{"compound": "LiAgCuCl4", "space_group": "Imma, no. 74", "method": "r²SCAN", "mh* along a [m_e]": 1.9, "hole eff. mass (b direction) [m_e]": 2.2}
{"compound": "Li2TaNbSe4", "space_group": "P-6m2, no. 187", "method": "r²SCAN", "hole eff. mass (ab plane) [m_e]": 0.66, "mh* (∥ c) [m_e]": 0.79}
{"compound": "YWO4", "space_group": "C2, no. 5", "method": "r2SCAN+U", "hole band mass in a direction inclined at 15° to [100] [m_e]": 7.9, "effective mass of holes at 15° to the ab-plane normal [m_e]": 11, "hole eff. mass (b direction) [m_e]": 16}
{"compound": "zirconium nitride iodide", "space_group": "R-3m, no. 166", "method": "r2SCAN+rVV10", "hole eff. mass (ab plane) [m_e]": 0.63, "mh* (∥ c) [m_e]": 2.5}
{"compound": "Tl2U3O8(IO3)4", "space_group": "P-1, no. 2", "method": "r²SCAN", "hole effective mass mh* at 5° from the b* axis [m_e]": 2.9, "hole band mass in a direction inclined at 20° to [100] [m_e]": 21}
{"compound": "Cs2Pu3O8(SeO3)2", "space_group": "P-1, no. 2", "method": "r²SCAN", "hole eff. mass (17° from bc-plane normal) [m_e]": 4.0, "hole mass mh at 13 degrees from [1−1−1] [m_e]": 7.5}
{"compound": "BaLa7Mg5Nb3O24", "space_group": "P1, no. 1", "method": "r²SCAN", "mh* along a [m_e]": 0.97, "mh* (∥ c) [m_e]": 20}
{"compound": "Y2Bi2O7", "space_group": "P21, no. 4", "method": "r²SCAN", "hole eff. mass (b direction) [m_e]": 7.4, "hole band mass in a direction inclined at 2° to [100] [m_e]": 12, "effective mass of holes at 2° to the ab-plane normal [m_e]": 23}
{"compound": "silicon disulfide", "space_group": "I212121, no. 24", "method": "r²SCAN", "mh* along a [m_e]": 0.97, "mh* (∥ c) [m_e]": 2.9, "hole eff. mass (b direction) [m_e]": 12}
{"compound": "C13H8Cu2N2O5", "space_group": "C2/c, no. 15", "method": "r2SCAN+rVV10", "hole mass mh at 10 degrees from [101] [m_e]": 22}
{"compound": "Sr3MnTi2O9", "space_group": "P-3m1", "method": "r2SCAN+U", "hole eff. mass (ab plane) [m_e]": 1.9, "mh* (∥ c) [m_e]": 1.9}
{"compound": "BaH2Te2O8", "space_group": "P21/c, no. 14", "method": "r²SCAN", "hole eff. mass (b direction) [m_e]": 11, "hole mass mh at 9 degrees from [10−1] [m_e]": 19, "hole eff. mass (20° from bc-plane normal) [m_e]": 28}
{"compound": "K3Mn(AsO4)2", "space_group": "C2/m, no. 12", "method": "r2SCAN+U", "hole eff. mass (b direction) [m_e]": 4.8, "hole mass mh at 19 degrees from [101] [m_e]": 34}
{"compound": "WSF4", "space_group": "Pca21, no. 29", "method": "r2SCAN+U+rVV10", "hole eff. mass (b direction) [m_e]": 9.7, "mh* (∥ c) [m_e]": 25, "mh* along a [m_e]": 27}
{"compound": "La4As2O4S5", "space_group": "P1, no. 1", "method": "r²SCAN", "mh* along a [m_e]": 1.4, "hole effective mass mh* at 6° from [010] [m_e]": 7.6, "effective mass of holes at 5° to the ab-plane normal [m_e]": 24}
{"compound": "PbMgCdO4", "space_group": "Imma, no. 74", "method": "r²SCAN", "mh* (∥ c) [m_e]": 4.1, "hole eff. mass (b direction) [m_e]": 4.7, "mh* along a [m_e]": 4.8}